DFT results

According to r2SCAN+D3(BJ), NbW3Se7Te [P3m1] (+3% uniaxial strain along [1-100]) has a volume of 21.8 Å^3/atom.